EAM (force field) predicts that Zr8Ni [I4/mmm] (remark: doubtful: it relaxed to a cell whose proportions differ from the given one's by over 8%; without LO-TO splitting) has a highest optical phonon frequency at Γ of 205 cm⁻¹.

EAM (force field) gives PtTi7 [Fm-3m] a wavenumber of the lowest-lying optical phonon at the Brillouin zone centre (negative if imaginary) of 72.24 cm⁻¹.

HSE06 predicts that Ba2WAgO6 [C2/m] has a theoretical band-gap energy of 0.00 eV.

optB88-vdW predicts that BaPbPCl [R3m] has a harmonic mean of the directional hole effective masses of 1.111 m₀, a Hill shear modulus of 15.35 GPa, a Hill-averaged Young's modulus of 39.19 GPa, an elastic stiffness constant C11 of 60.49 GPa and an elastic stiffness constant C12 of 19.24 GPa.

PBEsol gives PuTl3 [Pm-3m] (+4.5% biaxial strain parallel to (111), zero out-of-plane strain) a magnetic moment of 0.00 μB/atom.

HSE06 gives La3Ru2Zn4 [C2/m] a near-Fermi-level density of states (DOS, window half-width ≈ 0.2 eV) of 0.443 states/eV per atom.

WC gives Ti2Pt6B [Fm-3m] a volume of 14.6 Å^3/atom.

PET-OMat-S (machine-learned potential) gives ScHfTaO6 [P-31c] a volume of 12.3 Å^3/atom.